Calculated properties

| Compound | System | Method | Remark | seg. energy w.r.t. mid-film (negative means favorable) [eV per La] |
|---|---|---|---|---|
| a free-standing (111) film of 6 cation layers cut from polar orthorhombic (Pca21) Hf0.5Zr0.5O2 | polar axis c, Hf and Zr in alternate planes, with 1 × (OH⁻ added on the positive face and H⁺ added on the negative face), doped with 2 La for Hf and 1 O vacancy per 45 Å² cell, dopants in the outermost cation layer at the polarization's negative face | LDA on r2SCAN+rVV10 geometries | the same calculation in r2SCAN+rVV10 missed its lab check; the doped film is only metastable with the dopants in the middle | -1.015 |
| freestanding (0001)-oriented α-Al2O3 (corundum structure, R-3c) film 7 cation layers thick | bare (2×2) cell, 1 La_Al per 78 Å², dopants in the cation layer beneath the outermost one, indexed on a 4.8 × 4.8 × 13.0 Å cell | one-shot HSE06 on r2SCAN+rVV10 orbitals and geometries | the same calculation in r2SCAN+rVV10 missed its lab check | -1.742 |
| a free-standing (001) film of 6 cation layers cut from antipolar orthorhombic (Pbca) ZrO2 | indexed on a 10.1 × 5.3 × 5.1 Å cell, bare, doped with 2 La for Zr and 1 O vacancy per 53 Å² cell, dopants in the second cation layer | PBEsol on r2SCAN+rVV10 geometries | the same calculation in r2SCAN+rVV10 missed its lab check; the doped film is only metastable with the dopants in the middle | -0.662 |
| vacuum-separated HfO2 (001) slab containing 6 cation planes and constructed from the antipolar orthorhombic structure (space group Pbca) | hkl with respect to a = 10.0 Å, b = 5.2 Å, c = 5.0 Å, bare surfaces, 1 La on Hf sites and 1 interstitial H per 52 Å² supercell, dopants in cation layer 2 from the surface | one-shot HSE06 on r2SCAN+rVV10 orbitals and geometries | the same calculation in r2SCAN+rVV10 missed its lab check; includes a move of the H to the surface; includes a rearrangement of a face with the dopants in the middle | -1.047 |